DFT results

| formula | system | theory | remark | 0 K thermochemical threshold energy [eV] |
|---|---|---|---|---|
| SiH₂(CF₃)⁻ formation by electron attachment to gas-phase SiH₃(CF₃) with loss of a neutral hydrogen atom | - | ωB97M-V//ωB97X-D3(BJ) | not checked against measurements | 1.68 |
| gas-phase dissociative ionization e⁻ + V(OMe)2 → V(OMe)⁺ + OCH3 + 2 e⁻ | - | PBE0-D3(BJ)//ωB97X-D3(BJ) | not checked against measurements | 11.10 |
| the gas-phase dissociative electron attachment e⁻ + NHtBu → tBu⁻ + NH | parent molecule: tert-butylaminyl radical | B2GP-PLYP-D3(BJ)//ωB97X-D3(BJ) | not checked against measurements | 3.34 |
| the gas-phase dissociative electron attachment e⁻ + Nb(NtBu)(NEt2) → Nb(NtBu) + NEt2⁻ | - | ωB97M-V//ωB97X-D3(BJ) | not checked against measurements; a ground state's spin is unsure | 2.65 |
| the gas-phase dissociative ionization e⁻ + SnCl3 → SnCl2 + Cl⁺ + 2 e⁻ | - | PBE0-D3(BJ)//ωB97X-D3(BJ) | not checked against measurements | 14.88 |
| dissociative electron ionisation of an isolated SO molecule into S⁺, neutral O and 2 outgoing electrons | - | CCSD(T)//ωB97X-D3(BJ) | not checked against measurements | 15.49 |
| the gas-phase dissociative electron attachment e⁻ + NiPr2 → (CH3)2CHNC(CH3)2 + H⁻ | parent molecule: diisopropylaminyl radical | PBE0-D3(BJ)//ωB97X-D3(BJ) | not checked against measurements | 0.68 |
| dipolar dissociation (DD) channel e⁻ + TaO(OH)₂ → [OH]⁻ + [TaO(OH)]⁺ + e⁻ (gas phase) | - | B2GP-PLYP-D3(BJ)//ωB97X-D3(BJ) | not checked against measurements | 11.31 |
| the gas-phase dissociative ionization e⁻ + ZnH(NiPr2) → ZnH⁺ + NiPr2 + 2 e⁻ | - | r2SCAN-D4//ωB97X-D3(BJ) | not checked against measurements | 11.01 |
| gas-phase dissociative ionization e⁻ + AlCl(NEt2) → AlCl⁺ + NEt2 + 2 e⁻ | - | ωB97M-V//ωB97X-D3(BJ) | not checked against measurements | 10.93 |
| the gas-phase dissociative ionization e⁻ + NbO(NH2)3 → Nb(NH2)3 + O⁺ + 2 e⁻ | - | CCSD(T)//ωB97X-D3(BJ) | not checked against measurements; a large triples correction; a structure keeps a stray imaginary mode | 21.58 |
| the gas-phase dissociative electron attachment e⁻ + GeMe3(NEtMe) → GeMe3⁻ + NEtMe | - | B2GP-PLYP-D3(BJ)//ωB97X-D3(BJ) | not checked against measurements | 2.09 |
| dissociative attachment process e + RhH(OAc)₂ → H⁻ + Rh(OAc)₂ in the gas phase | - | r2SCAN-D4//ωB97X-D3(BJ) | not checked against measurements | 2.01 |
| TaH₃⁻ formation by electron attachment to gas-phase TaH₄ with loss of a neutral hydrogen atom | - | ωB97M-V//ωB97X-D3(BJ) | not checked against measurements | 2.20 |
| reaction MoOCl(OH)(g) + e⁻ → MoCl(OH)⁺(g) + O⁻(g) + e⁻ | - | ωB97M-V//ωB97X-D3(BJ) | not checked against measurements | 13.02 |
| gas-phase dissociative ionization e⁻ + SiEt(NMe2) → Si(NMe2)⁺ + C2H5 + 2 e⁻ | - | PBE0-D3(BJ)//ωB97X-D3(BJ) | not checked against measurements | 9.28 |